Formula & Symmetry & Functional & Result & experiment \\
\hline
Ca$_{3}$SiO$_{5}$ & P$\bar{4}$3m & DFT (LDA) & energy of formation -3.49 eV per atom & Ca3SiO5 (phase not stated): formation enthalpy -688.1 kcal/mol (single crystal, 298 K) \\
ZrHf$_{2}$Se$_{4}$Te$_{2}$ & P3m1 & rVV10 & elastic constant C33 42.59 GPa; elastic constant C44 11.16 GPa; Poisson's ratio (Hill average) 0.242 & - \\